First-principles data

* amorphous In-Ga-Zn-O (In:Ga:Zn = 1:2:1), Ga atom (bonded to 4 O; 3.58 Å from the defect) at an O vacancy with one H 2.3 Å away (charge -1; as H on metal; the missing O was bonded to 1 In, 2 Ga and 1 Zn; the metals nearest to the vacant site are Ga at 1.6 Å, In at 1.7 Å, Ga at 2.5 Å, Zn at 2.6 Å and In at 3.7 Å): r²SCAN (remark: not checked against measurements; a learned potential made the glass; metals trap two of the electrons, and in HSE06 such forms are almost never as stable as charge +1; without the cell's charged background, about 0.2 eV higher per unit of positive charge; with the core hole its sign may differ) ΔE_B(Ga 1s, initial state) with respect to the pristine-film Ga average 0.18 eV, change in the atom's initial-state Ga 1s binding energy on introducing the defect -0.13 eV
* indium gallium oxide (amorphous, 1 In per 5 Ga), Ga atom (bonded to 5 O; 2.19 Å from the defect) at an O vacancy holding one H (charge -1; as H on metal; the missing O was bonded to 3 Ga; nearest metals Ga at 1.7 Å, Ga at 1.8 Å, Ga at 2.2 Å, In at 3.2 Å and Ga at 3.4 Å): r²SCAN (remark: not checked against measurements; a learned potential made the glass; metals trap two of the electrons, and in HSE06 such forms are almost never as stable as charge +1; without the cell's charged background, about 0.2 eV higher per unit of positive charge; with the core hole its sign may differ) ΔE_B(Ga 1s, initial state) with respect to the pristine-film Ga average -0.18 eV, change in the atom's initial-state Ga 1s binding energy on introducing the defect -0.35 eV
* gallium zinc oxide (amorphous, 1 Ga per 1 Zn), Ga atom (bonded to 4 O; to 5 O without the defect; 2.17 Å from the defect) at an O vacancy (charge +2; the missing O was bonded to 2 Ga and 2 Zn; nearest metals Ga at 2.2 Å, Zn at 2.4 Å, Zn at 2.5 Å, Ga at 2.6 Å and Ga at 3.2 Å): r²SCAN (remark: not checked against measurements; a learned potential made the glass; without the cell's charged background, about 0.2 eV higher per unit of positive charge; with the core hole its sign may differ) ΔE_B(Ga 1s, initial state) with respect to the pristine-film Ga average -0.07 eV, change in the atom's initial-state Ga 1s binding energy on introducing the defect 0.51 eV
* gallium zinc oxide (amorphous, 5 Ga per 1 Zn), Ga atom (bonded to 5 O; 3.54 Å from the defect) at an O vacancy holding one H (charge +1; as H on metal; the missing O was bonded to 3 Ga; nearest metals Ga at 1.6 Å, Ga at 2.0 Å, Ga at 3.0 Å, Ga at 3.1 Å and Zn at 3.3 Å): r²SCAN (remark: not checked against measurements; a learned potential made the glass; includes a lasting rearrangement of the glass; without the cell's charged background, about 0.2 eV higher per unit of positive charge; with the core hole its sign may differ) ΔE_B(Ga 1s, initial state) with respect to the pristine-film Ga average -0.36 eV, change in the atom's initial-state Ga 1s binding energy on introducing the defect -0.31 eV
* indium gallium oxide (amorphous, 1 In per 1 Ga), Ga atom (bonded to 4 O; to 5 O without the defect; 2.41 Å from the defect) at an O vacancy (charge +2; the missing O was bonded to 3 In and 1 Ga; nearest metals In at 2.3 Å, Ga at 2.4 Å, In at 2.6 Å, In at 2.8 Å and In at 3.8 Å): r²SCAN (remark: not checked against measurements; a learned potential made the glass; without the cell's charged background, about 0.2 eV higher per unit of positive charge; with the core hole its sign may differ) ΔE_B(Ga 1s, initial state) with respect to the pristine-film Ga average 0.18 eV, change in the atom's initial-state Ga 1s binding energy on introducing the defect 0.13 eV
* amorphous-phase InGaZnO4, Ga atom (bonded to 4 O; 3.11 Å from the defect) at interstitial H (charge -1; as H on metal; nearest metals In at 1.8 Å, In at 2.2 Å, Zn at 2.4 Å, Ga at 3.1 Å and Ga at 3.3 Å): r²SCAN (remark: not checked against measurements; a learned potential made the glass; usually not the lowest form at this charge; includes a lasting rearrangement of the glass; without the cell's charged background, about 0.2 eV higher per unit of positive charge; with the core hole its sign may differ) ΔE_B(Ga 1s, initial state) with respect to the pristine-film Ga average 0.23 eV, change in the atom's initial-state Ga 1s binding energy on introducing the defect 0.15 eV
* amorphous-phase Ga2O3, Ga atom (bonded to 4 O; 3.56 Å from the defect) at an O vacancy holding two H (charge +2; as one H on metal and a hydroxyl; the missing O was bonded to 3 Ga; nearest metals Ga at 1.8 Å, Ga at 1.9 Å, Ga at 2.3 Å, Ga at 3.0 Å and Ga at 3.7 Å): r²SCAN (remark: not checked against measurements; a learned potential made the glass; without the cell's charged background, about 0.2 eV higher per unit of positive charge; with the core hole its sign may differ) ΔE_B(Ga 1s, initial state) with respect to the pristine-film Ga average -0.06 eV, change in the atom's initial-state Ga 1s binding energy on introducing the defect 0.08 eV
* amorphous In-Ga-Zn-O (In:Ga:Zn = 3:1:1), Ga atom (bonded to 3 O; to 4 O without the defect; 3.12 Å from the defect) at interstitial H (charge -1; as a hydroxyl; nearest metals In at 2.7 Å, In at 2.7 Å, In at 2.7 Å, In at 2.8 Å and Ga at 3.1 Å): r²SCAN (remark: not checked against measurements; a learned potential made the glass; metals trap two of the electrons, and in HSE06 such forms are almost never as stable as charge +1; includes a lasting rearrangement of the glass; without the cell's charged background, about 0.2 eV higher per unit of positive charge; with the core hole its sign may differ) ΔE_B(Ga 1s, initial state) with respect to the pristine-film Ga average 0.45 eV, change in the atom's initial-state Ga 1s binding energy on introducing the defect 0.83 eV